Within detailed balance with unit sticking on r2SCAN+rVV10//rev-vdW-DF2, CH3NCHC(CH2)OH on Ni-terminated δ-Ni2Si(100), axes b < a < c (remark: the same calculation in rev-vdW-DF2 missed its lab check on binding energies) is found to have a log10 of the desorption rate constant in s⁻¹ (200 °C) of -6.6, a log10 of the desorption rate constant in s⁻¹ (300 °C) of -2.3 and a log10 of the desorption rate constant in s⁻¹ (400 °C) of 0.7.

Within detailed balance with unit sticking on RPBE//rev-vdW-DF2, BHCl2 on Ni(111) (remark: the same calculation in rev-vdW-DF2 missed its lab check on binding energies) is found to have a log10 of the desorption rate constant in s⁻¹ (200 °C) of 12.6, a log10 of the desorption rate constant in s⁻¹ (300 °C) of 13.3 and a log10 of the desorption rate constant in s⁻¹ (400 °C) of 13.8.

Within detailed balance with unit sticking on optB88-vdW//rev-vdW-DF2, adsorbed HCHO on the Si-terminated (011) facet of PtSi (axes chosen so that b < a < c) (remark: the same calculation in rev-vdW-DF2 missed its lab check on binding energies) is found to have a log10 of the desorption rate constant in s⁻¹ (200 °C) of -3.1, a log10 of the desorption rate constant in s⁻¹ (300 °C) of 0.4 and a log10 of the desorption rate constant in s⁻¹ (400 °C) of 2.9.

N2 on Rh(211) was studied in detailed balance with unit sticking on optB88-vdW//rev-vdW-DF2 (remark: the same calculation in rev-vdW-DF2 missed its lab check on binding energies), where its log10 of the desorption rate constant in s⁻¹ (200 °C) equals 6.9, its log10 of the desorption rate constant in s⁻¹ (300 °C) equals 8.2 and its log10 of the desorption rate constant in s⁻¹ (400 °C) equals 9.2.

Within detailed balance with unit sticking on r2SCAN+rVV10//rev-vdW-DF2, SiCl3N(CH3)2 on the Si-terminated (10-12) surface of NbSi2 (remark: the same calculation in rev-vdW-DF2 missed its lab check on binding energies) is found to have a log10 of the desorption rate constant in s⁻¹ (200 °C) of 10.7, a log10 of the desorption rate constant in s⁻¹ (300 °C) of 11.9 and a log10 of the desorption rate constant in s⁻¹ (400 °C) of 12.6.

SiCl4 on the Ru/Si-terminated CsCl-type RuSi(110) surface was studied in detailed balance with unit sticking on r2SCAN+rVV10//rev-vdW-DF2 (remark: the same calculation in rev-vdW-DF2 missed its lab check on binding energies), where its log10 of the desorption rate constant in s⁻¹ (200 °C) equals 10.7, its log10 of the desorption rate constant in s⁻¹ (300 °C) equals 11.4 and its log10 of the desorption rate constant in s⁻¹ (400 °C) equals 11.9.

N2 on Ru(10-15) was studied in detailed balance with unit sticking on optB88-vdW//rev-vdW-DF2 (remark: the same calculation in rev-vdW-DF2 missed its lab check on binding energies), where its log10 of the desorption rate constant in s⁻¹ (200 °C) equals 7.4, its log10 of the desorption rate constant in s⁻¹ (300 °C) equals 9.0 and its log10 of the desorption rate constant in s⁻¹ (400 °C) equals 10.1.

SiBr3Cl on the Si-terminated (10-12) surface of TaSi2 was studied in detailed balance with unit sticking on r2SCAN+rVV10//rev-vdW-DF2 (remark: the same calculation in rev-vdW-DF2 missed its lab check on binding energies), where its log10 of the desorption rate constant in s⁻¹ (200 °C) equals 12.1, its log10 of the desorption rate constant in s⁻¹ (300 °C) equals 12.9 and its log10 of the desorption rate constant in s⁻¹ (400 °C) equals 13.4.

CO on the Si-terminated (110) surface of Mo5Si3 was studied in detailed balance with unit sticking on RPBE//rev-vdW-DF2 (remark: the same calculation in rev-vdW-DF2 missed its lab check on binding energies), where its log10 of the desorption rate constant in s⁻¹ (200 °C) equals 3.4, its log10 of the desorption rate constant in s⁻¹ (300 °C) equals 5.5 and its log10 of the desorption rate constant in s⁻¹ (400 °C) equals 7.0.

HF(ads) on β-Mo2N(001) (Mo/N-term.) was studied in detailed balance with unit sticking on RPBE//rev-vdW-DF2 (remark: the same calculation in rev-vdW-DF2 missed its lab check on binding energies), where its log10 of the desorption rate constant in s⁻¹ (200 °C) equals 13.1, its log10 of the desorption rate constant in s⁻¹ (300 °C) equals 13.4 and its log10 of the desorption rate constant in s⁻¹ (400 °C) equals 13.5.

BH2N(CH3)2 adsorbed on Mo(111) was studied in detailed balance with unit sticking on optB88-vdW//rev-vdW-DF2 (remark: the same calculation in rev-vdW-DF2 missed its lab check on binding energies), where its log10 of the desorption rate constant in s⁻¹ (200 °C) equals -1.4, its log10 of the desorption rate constant in s⁻¹ (300 °C) equals 1.9 and its log10 of the desorption rate constant in s⁻¹ (400 °C) equals 4.2.

Within detailed balance with unit sticking on optB88-vdW//rev-vdW-DF2, Si3H8(ads) on HfSi(210) (Si-term., b < c < a) (remark: the same calculation in rev-vdW-DF2 missed its lab check on binding energies; an adsorbate has partly split) is found to have a log10 of the desorption rate constant in s⁻¹ (200 °C) of -4.4, a log10 of the desorption rate constant in s⁻¹ (300 °C) of -0.2 and a log10 of the desorption rate constant in s⁻¹ (400 °C) of 2.7.

SiI2 adsorbed on Si-terminated MnP-type RhSi(011) (axes b < a < c) was studied in detailed balance with unit sticking on optB88-vdW//rev-vdW-DF2 (remark: the same calculation in rev-vdW-DF2 missed its lab check on binding energies; some starts fell apart, so it may be short-lived), where its log10 of the desorption rate constant in s⁻¹ (200 °C) equals -13.5, its log10 of the desorption rate constant in s⁻¹ (300 °C) equals -8.2 and its log10 of the desorption rate constant in s⁻¹ (400 °C) equals -4.5.

WI4 adsorbed on W(110) was studied in detailed balance with unit sticking on RPBE//rev-vdW-DF2 (remark: the same calculation in rev-vdW-DF2 missed its lab check on binding energies; some starts fell apart, so it may be short-lived), where its log10 of the desorption rate constant in s⁻¹ (200 °C) equals -31.7, its log10 of the desorption rate constant in s⁻¹ (300 °C) equals -23.0 and its log10 of the desorption rate constant in s⁻¹ (400 °C) equals -16.9.

Within detailed balance with unit sticking on rev-vdW-DF2, IrH(PF3)4 on the mixed aluminum/iridium-terminated IrAl (110) surface (remark: this method missed its lab check on binding energies) is found to have a log10 of the desorption rate constant in s⁻¹ (200 °C) of 12.3, a log10 of the desorption rate constant in s⁻¹ (300 °C) of 13.1 and a log10 of the desorption rate constant in s⁻¹ (400 °C) of 13.7.

Within detailed balance with unit sticking on optB88-vdW//rev-vdW-DF2, HCl on Co(0001) (remark: the same calculation in rev-vdW-DF2 missed its lab check on binding energies) is found to have a log10 of the desorption rate constant in s⁻¹ (200 °C) of 11.3, a log10 of the desorption rate constant in s⁻¹ (300 °C) of 11.7 and a log10 of the desorption rate constant in s⁻¹ (400 °C) of 11.9.